the gas-phase dissociative ionization e⁻ + C2HCl3 → CCl2 + CHCl⁺ + 2 e⁻ (parent molecule: trichloroethylene) was studied in B2GP-PLYP-D3(BJ)//ωB97X-D3(BJ) (remark: this method's mean absolute error is over its lab check's limit), where its thermochemical reaction threshold ΔE(0 K) equals 14.91 eV.